- AmCrTeO₆ (P3̄1c, trigonal): r2SCAN+U shifted to the HSE06 gap onset of direct absorption at 1 per μm 3.32 eV, computed onset above band gap 0.05 eV, onset of direct absorption at 10 per μm 4.53 eV, direct absorption at 589 nm 0.00 per μm, efficiency of an ideal solar cell 0.5 μm thick by direct absorption 1.4 %
- K₆AtCl₅ (C2/m, monoclinic): r2SCAN shifted to the HSE06 gap+SOC onset of direct absorption at 1 per μm 4.56 eV, computed onset above band gap 0.08 eV, onset of direct absorption at 10 per μm 5.94 eV, direct absorption at 589 nm 0.00 per μm, efficiency of an ideal solar cell 0.5 μm thick by direct absorption 0.0 %
- CaCd₃C₄O₁₂ (R32, rhombohedral): r2SCAN shifted to the HSE06 gap onset of direct absorption at 1 per μm 6.05 eV, computed onset above band gap 0.99 eV, onset of direct absorption at 10 per μm 6.93 eV, direct absorption at 589 nm 0.00 per μm, efficiency of an ideal solar cell 0.5 μm thick by direct absorption 0.0 %
- MnHF₅ (C2/c, monoclinic): r2SCAN+U+rVV10 shifted to the HSE06 gap onset of direct absorption at 1 per μm 3.50 eV, computed onset above band gap 0.35 eV, onset of direct absorption at 10 per μm 5.33 eV, direct absorption at 589 nm 0.00 per μm, efficiency of an ideal solar cell 0.5 μm thick by direct absorption 1.1 %